Simulation summary

Within DFT (PBEsol), a C(N) center in Fe3PtN (R-3m, #166) (site fraction 1/7) is found to have a N(E) within ~0.4 eV of E_F of 0.922 states/eV per atom, a spin polarisation near the Fermi level of -45.14 %, a net spin magnetic moment per cell of 54.62 μB and a largest local magnetic moment (spin contribution) of 2.350 μB.
A neutral Vac(Al) center (site 1 of 7) in Al7P3As4 (R3m, #160) (cell size N_atoms = 56) was studied in DFT-LDA (remark: doubtful: the moment doesn't fit the electron count, so bands are partly filled on this k-mesh), where its net spin magnetic moment per cell equals 1.22 μB and its largest local magnetic moment (spin contribution) equals 0.548 μB.
Within r2SCAN+SOC, NbIr (P4/mmm) is found to have a N(E) within ~0.4 eV of E_F of 0.821 states/eV per atom.
Within r2SCAN+rVV10, a neutral Vac(Ga) center (next to 3 Au and 7 Cu) in Au3Cu7Ga4 (P-1, #2) (28-atom supercell, elemental reference states) (remark: doubtful: it includes the strain energy of another functional's geometry) is found to have a defect formation energy of 1.20 eV.
Cu2ZnSiS2Se2 (P1, #1) was studied in PET-MAD-S 1.6+D3(BJ) (machine-learned potential), where its volume per atom equals 19.1 Å3/atom.
PbSn2S3 (P-3m1, #164) was studied in DFT (PBEsol), where its calculated HOMO-LUMO gap equals 0.000 eV.
Within r2SCAN meta-GGA, Co2Pt3(110) surface (I4/mmm, #139) (3.8 Å thick) is found to have a N(E) within ~0.2 eV of E_F of 0.855 states/eV per atom, a spin polarisation near the Fermi level of -57.23 % and a largest local magnetic moment (spin contribution) of 2.262 μB.
Y3Ge2Si2 (C2/m, #12) was studied in PET-OMat-S (machine-learned potential), where its frequency of the lowest Γ-point optical mode (negative values denote imaginary frequencies) equals 96.44 cm-1.
Within DFT (PBEsol), a neutral Pd vacancy (site 1 of 4) in Pd7Cu3 (C2/m) (30-atom cell, Pd-rich) is found to have a defect formation energy of 1.44 eV.
ScCuIn(11-20) surface (P63/mmc, #194) (4.5 Å thick) was studied in BEEF-vdW, where its calculated band gap equals 0.00 eV.
The (001) surface of Sr2Pd (Pnma) (9.6 Å film) was studied in r2SCAN meta-GGA, where its surface energy σ equals 0.38 J/m^2.
Within vdW-DF2, a Ti(Zr) center in Zr2Br5Cl (Amm2, #38) (site fraction 1/8) (remark: doubtful: the moment doesn't fit the electron count, so bands are partly filled on this k-mesh) is found to have a net spin magnetic moment per cell of 0.780 μB and a largest local magnetic moment (spin contribution) of 0.813 μB.